DFT results

compound & space group & case & method & remark & result \\
\hline
Cd$_4$GeSiO$_8$ & P2/m & - & HSE & - & computed electronic band gap 2.43 eV \\
orthorhombic ZnGeN$_2$ & Pna2$_1$ & +2.25% [100] uniaxial strain & mBJ & - & average electron effective mass 0.24 m₀ \\
Mn-Rh-Ni compound MnRhNi$_6$ & Fmmm & - & GGA-PBEsol & - & density of electronic states g(E) within roughly 0.2 eV on either side of the Fermi level 1.485 states/eV per atom; spin polarisation near the Fermi level -29.88 %; largest local spin magnetic moment μ$_{spin}$ 3.176 μ_B \\
CrPt & Pmma & -3% biaxial strain in the (001) plane, other dimensions held & PBEsol+DMFT & - & long-time d-shell moment in the paramagnet (maximum over sites) 1.312 μ_B; maximum equal-time d-shell moment 2.519 μ_B; quasi-particle mass in units of the bare band mass 2.199 \\
Mg3Y2Lu2Co2 & Pm & - & r²SCAN & - & atomic volume 23.1 Å^3/atom \\
ZnHg$_2$S$_2$Se & C2 & - & DFT-LDA & - & atomic volume 21.0 Å^3/atom \\
molybdenum chromium carbide (Mo$_2$Cr$_2$C$_3$) & C2/m & +1.5% strain along [010], no Poisson relaxation & OFR2 & - & computed electronic band gap 0.00 eV \\
Tl$_2$TeCl$_4$Br$_2$ & I4/mmm & - & PET-OMat-S (machine-learned potential) & - & atomic volume 32.7 Å^3/atom \\
barium manganese bismuth oxide (Ba$_3$MnBi$_2$O$_9$) & P$\bar{3}$m1 & - & HSE & - & atomic volume 14.7 Å^3/atom \\
gallium aluminum indium nitride (Ga$_4$AlInN$_6$) & Cmmm & -1.6% [001] uniaxial strain & GGA-PBEsol & - & atomic volume 9.8 Å^3/atom \\
ScGeIO$_6$ & P312 & - & MS-B86bl & doubtful: the cell's symmetry or starting geometry may have kept it from a lower structure & average electron effective mass 0.72 m₀ \\
Fe5Co2 & C2/m & +3% uniaxial strain along [010], other dimensions held & EAM (force field) & - & energy difference ΔE with respect to the unstrained lattice 7.093 meV atom⁻¹; σ$_{uniaxial}$ (tensile > 0) 6.490 GPa \\